DFT results

We ran rev-vdW-DF2//r2SCAN+rVV10 on MeSH adsorbed on amorphous SiO2 with 4.1 OH per nm² (molecularly adsorbed at 0.69 per nm²) (remark: the same calculation in r2SCAN+rVV10 missed its lab check; one small patch, and a learned potential made the glass; the surface is metastable, as it has a lower form) and found that its adsorption energy E_ads (negative = exothermic) is -0.64 eV.